Calculated properties

Crystal, System, Functional, Remark, Result
CoCp2 adsorbed on bare MgO(100), "molecular adsorption, coverage 0.71 nm⁻²", HSE06-D3//r2SCAN+rVV10, not checked against measurements, "E_slab+ads − E_slab − E_ads,free -0.74 eV"
Ru(cymene)(tmm) adsorbed on Ru(0001) precovered with 1.9 tmm per nm², "1.59 nm² cell, cymene: p-cymene, tmm: trimethylenemethane", r2SCAN+rVV10//rev-vdW-DF2, the same calculation in rev-vdW-DF2 missed its lab check on clean surfaces, chemisorption or physisorption energy (negative if bound) -1.19 eV
CO2 adsorbed on bare GaN(10-10), "coverage 1.01 per nm², intact", HSE06-D3//r2SCAN+rVV10, not checked against measurements, "E_slab+ads − E_slab − E_ads,free -1.84 eV"
Si2Cl6 adsorbed on Si-terminated tetragonal MoSi2(112) precovered with 3.2 PF3 per nm², 1.24 nm² cell, optB88-vdW//rev-vdW-DF2, the same calculation in rev-vdW-DF2 missed its lab check on clean surfaces; an adsorbed state may be short-lived, chemisorption or physisorption energy (negative if bound) -0.89 eV; ΔE_ads relative to the clean surface (positive = weaker adsorption) -0.16 eV
AlH2(CH3) adsorbed on the Al/Ru-terminated RuAl(110) surface, -, rev-vdW-DF2, this method missed its lab check; a bond is so stretched that an adsorbate may be little more than its pieces, "chemisorption or physisorption energy (negative if bound) -3.94 eV; ΔEf (vs. Al(s), CH4(g), H2(g)) -2.36 eV"
CH2CCHCCH adsorbed on the (010) surface of ScSi with mixed Sc/Si termination (lattice parameters c < a < b), -, r2SCAN+rVV10//rev-vdW-DF2, the same calculation in rev-vdW-DF2 missed its lab check, "chemisorption or physisorption energy (negative if bound) -3.81 eV; formation energy (reference species: CH4(g), H2(g)) 6.52 eV"
N2H4 adsorbed on Mo(321) precovered with 7.2 Cl per nm², 1.11 nm² cell, RPBE//rev-vdW-DF2, the same calculation in rev-vdW-DF2 missed its lab check on clean surfaces, chemisorption or physisorption energy (negative if bound) -0.79 eV; ΔE_ads relative to the clean surface (positive = weaker adsorption) 0.34 eV
"SiCl4/SiCl-covered δ-Ni2Si(100) (b < a < c, Ni-terminated, 3.8 SiCl/nm²)", supercell area of 1.05 nm², optB88-vdW//rev-vdW-DF2, the same calculation in rev-vdW-DF2 missed its lab check on clean surfaces, chemisorption or physisorption energy (negative if bound) -1.05 eV; ΔE_ads relative to the clean surface (positive = weaker adsorption) -0.06 eV
"atomic N adsorbed on hydroxylated α-Al2O3(0001), with 5.1 terminal OH and 5.1 bridging OH per nm²", areal density of adsorbates: 0.73 nm⁻², ωB97M-V//r2SCAN+rVV10, "not checked against measurements; at best metastable, as a reacted form is lower in r2SCAN+rVV10", "E_slab+ads − E_slab − E_ads,free -0.08 eV; E_ads (vs. ½ N2) 4.93 eV"
"RuO4 on hydroxyl-covered wurtzite ZnO(0001), bridging OH density 5.6 nm⁻²", "molecular adsorption, coverage 0.92 nm⁻²", rev-vdW-DF2//r2SCAN+rVV10, "not checked against measurements; the gap nearly closes, so it's sensitive to the cell and method; the slab has an unscreened polarization field; a bond of the surface opens", "E_slab+ads − E_slab − E_ads,free -0.84 eV"
CO adsorbed on Si-terminated NiSi2(111) precovered with 15.6 Ni per nm², 1.15 nm² cell, RPBE//rev-vdW-DF2, the same calculation in rev-vdW-DF2 missed its lab check on clean surfaces, chemisorption or physisorption energy (negative if bound) -1.29 eV; ΔE_ads relative to the clean surface (positive = weaker adsorption) -1.33 eV
ScI3_ad on the Al3Sc(111) facet terminated by both Al and Sc in the presence of 16.4 preadsorbed aluminum atoms per nm², supercell area of 1.16 nm², r2SCAN+rVV10//rev-vdW-DF2, the same calculation in rev-vdW-DF2 missed its lab check on clean surfaces; the surface itself rearranges, chemisorption or physisorption energy (negative if bound) -3.07 eV; ΔE_ads relative to the clean surface (positive = weaker adsorption) 0.64 eV
RuCl4 on Ru/Si-terminated RuSi(110) (CsCl type) with 6.2 Cl/nm² precoverage, supercell area of 0.97 nm², RPBE//rev-vdW-DF2, "the same calculation in rev-vdW-DF2 missed its lab check on clean surfaces; the surface itself rearranges; the layer rearranges into a higher form than its reference, and a lower one may exist; an adsorbed state may be short-lived; the search may have missed a lower arrangement of the layer", chemisorption or physisorption energy (negative if bound) 0.84 eV; ΔE_ads relative to the clean surface (positive = weaker adsorption) 3.18 eV
"NF3 on hydroxyl-covered β-Ga2O3(010), terminal OH density 5.8 nm⁻², bridging OH density 5.8 nm⁻²", "molecular adsorption, coverage 0.73 nm⁻²", r2SCAN+rVV10, "not checked against measurements; at best metastable, as a reacted form is lower in r2SCAN+rVV10", "E_slab+ads − E_slab − E_ads,free -0.37 eV"
Co(acac)3 adsorbed on Co/Si-terminated CoSi2(110), acac: acetylacetonate, RPBE//rev-vdW-DF2, the same calculation in rev-vdW-DF2 missed its lab check, "chemisorption or physisorption energy (negative if bound) 1.55 eV; ΔE_form (ref. Co(s), CH4(g), H2O(g), H2(g)) 20.69 eV"
Ni(PF3)4 adsorbate on the NiAl(110) slab with mixed Al–Ni termination and a pre-existing adlayer of 4.9 C2H5 units per nm², supercell area of 1.64 nm², RPBE//rev-vdW-DF2, the same calculation in rev-vdW-DF2 missed its lab check on clean surfaces, chemisorption or physisorption energy (negative if bound) 0.28 eV; ΔE_ads relative to the clean surface (positive = weaker adsorption) 0.09 eV